Formula & System & Method & Remark & Electron-impact total ionization cross section (TICS) at 8 eV [Å²] & Electron-impact total ionization cross section (TICS) at 10 eV [Å²] & Electron-impact total ionization cross section (TICS) at 12 eV [Å²] & Electron-impact total ionization cross section (TICS) at 15 eV [Å²] & Electron-impact total ionization cross section (TICS) at 20 eV [Å²] & Electron-impact total ionization cross section (TICS) at 30 eV [Å²] \\
\hline
gaseous Nb(NH2)3 & name: triamidoniobium & binary-encounter-Bethe (BEB) theory on G0W0 levels//ωB97X-D3(BJ) & not checked against measurements & 0.445 & 1.24 & 2.53 & 4.58 & 7.85 & 11.9 \\
gaseous MnCp(CO)2(CNMe) & name: dicarbonyl(cyclopentadienyl)(methyl isocyanide)manganese & binary-encounter-Bethe (BEB) theory on G0W0 levels//ωB97X-D3(BJ) & not checked against measurements & 0.290 & 1.16 & 2.25 & 4.74 & 10.5 & 19.4 \\
gaseous CoCp(py) & name: (cyclopentadienyl)(pyridine)cobalt & binary-encounter-Bethe (BEB) theory on G0W0 levels//ωB97X-D3(BJ) & not checked against measurements & 0.848 & 2.14 & 3.63 & 7.02 & 13.1 & 22.2 \\
gaseous MoCpBr2 & name: dibromo(cyclopentadienyl)molybdenum & binary-encounter-Bethe (BEB) theory on G0W0 levels//ωB97X-D3(BJ) & not checked against measurements & 0.0409 & 0.618 & 2.76 & 6.64 & 12.6 & 20.2 \\